Computed values

* the gas-phase abstraction Al(C2H5)3 + F → Al(CH3CH)(C2H5)2 + HF: ωB97M-V//ωB97X-D3(BJ) quantum tunnelling correction factor at 100 °C from the Eckart model for the highest transition state 1, quantum tunnelling correction factor at 200 °C from the Eckart model for the highest transition state 1, quantum tunnelling correction factor at 300 °C from the Eckart model for the highest transition state 1, quantum tunnelling correction factor at 400 °C from the Eckart model for the highest transition state 1
* gas-phase ligand-exchange reaction MoO₂I₂ + BCl₃ → MoO₂ClI + BCl₂I: ωB97M-V//ωB97X-D3(BJ) quantum tunnelling correction factor at 100 °C from the Eckart model for the highest transition state 1, quantum tunnelling correction factor at 200 °C from the Eckart model for the highest transition state 1, quantum tunnelling correction factor at 300 °C from the Eckart model for the highest transition state 1, quantum tunnelling correction factor at 400 °C from the Eckart model for the highest transition state 1
* the gas-phase protolysis MoOCl4 + PH3 → MoO(PH2)Cl3 + HCl: ωB97M-V//ωB97X-D3(BJ) quantum tunnelling correction factor at 100 °C from the Eckart model for the highest transition state 2, quantum tunnelling correction factor at 200 °C from the Eckart model for the highest transition state 1.5, quantum tunnelling correction factor at 300 °C from the Eckart model for the highest transition state 1.3, quantum tunnelling correction factor at 400 °C from the Eckart model for the highest transition state 1.2
* gas-phase conversion of TaCl₅ to Ta(CH₃S)Cl₄ via protonolysis by CH₃SH with release of HCl: ωB97M-V//ωB97X-D3(BJ) quantum tunnelling correction factor at 100 °C from the Eckart model for the highest transition state 1.1, quantum tunnelling correction factor at 200 °C from the Eckart model for the highest transition state 1, quantum tunnelling correction factor at 300 °C from the Eckart model for the highest transition state 1, quantum tunnelling correction factor at 400 °C from the Eckart model for the highest transition state 1
* gas-phase conversion of Hf(CH₃O)₄ to Hf(CH₃CH₂O)(CH₃O)₃ via protonolysis by CH₃CH₂OH with release of CH₃OH: ωB97M-V//ωB97X-D3(BJ) quantum tunnelling correction factor at 100 °C from the Eckart model for the highest transition state 1, quantum tunnelling correction factor at 200 °C from the Eckart model for the highest transition state 1, quantum tunnelling correction factor at 300 °C from the Eckart model for the highest transition state 1, quantum tunnelling correction factor at 400 °C from the Eckart model for the highest transition state 1
* gas-phase reaction of Ru(PF₃)₄ with CH₄ giving the oxidative-addition product RuH(CH₃)(PF₃)₄: ωB97M-V//ωB97X-D3(BJ) quantum tunnelling correction factor at 100 °C from the Eckart model for the highest transition state 1.7, quantum tunnelling correction factor at 200 °C from the Eckart model for the highest transition state 1.4, quantum tunnelling correction factor at 300 °C from the Eckart model for the highest transition state 1.3, quantum tunnelling correction factor at 400 °C from the Eckart model for the highest transition state 1.2
* gas-phase ligand exchange Ti(N(CH3)2)3Cp + Si2H6 → TiH(N(CH3)2)2Cp + CH3N(CH3)SiH2SiH3: ωB97M-V//ωB97X-D3(BJ) quantum tunnelling correction factor at 100 °C from the Eckart model for the highest transition state 1, quantum tunnelling correction factor at 200 °C from the Eckart model for the highest transition state 1, quantum tunnelling correction factor at 300 °C from the Eckart model for the highest transition state 1, quantum tunnelling correction factor at 400 °C from the Eckart model for the highest transition state 1
* gas-phase conversion of Al(C₂H₅)I₂ to AlI₃ via protonolysis by HI with release of C₂H₆: ωB97M-V//ωB97X-D3(BJ) quantum tunnelling correction factor at 100 °C from the Eckart model for the highest transition state 1.4, quantum tunnelling correction factor at 200 °C from the Eckart model for the highest transition state 1.2, quantum tunnelling correction factor at 300 °C from the Eckart model for the highest transition state 1.2, quantum tunnelling correction factor at 400 °C from the Eckart model for the highest transition state 1.1